interface between Gd and GaP(110) by r2SCAN -> areal energy density of the interface -2.70 J m⁻²
interface between Ir and Ge(110) by r2SCAN -> areal energy density of the interface 0.449 J m⁻²
Ni2Ge on InAs(001) by r2SCAN -> areal energy density of the interface 1.03 J m⁻²
interface between Ni2Ge and GaAs(110) by r2SCAN -> areal energy density of the interface 1.03 J m⁻²
interface between Ru and BAs(110) by r2SCAN -> areal energy density of the interface 1.45 J m⁻²
interface between Al and AlP(001) by r2SCAN -> areal energy density of the interface 1.08 J m⁻²
interface between Hf3Si2 and CdS(0001) by r2SCAN -> areal energy density of the interface -0.512 J m⁻²
interface between CoSi2 and CdSe(000-1) by r2SCAN -> areal energy density of the interface 1.59 J m⁻²
interface between CoGa and InAs(001) by r2SCAN -> areal energy density of the interface 0.813 J m⁻²
interface between V3Ge and Si(111) by r2SCAN -> areal energy density of the interface 0.579 J m⁻²
interface between Re and BeTe(001) by r2SCAN -> areal energy density of the interface 1.97 J m⁻²
V5Si3 on SiGe(110) by r2SCAN -> areal energy density of the interface 1.64 J m⁻²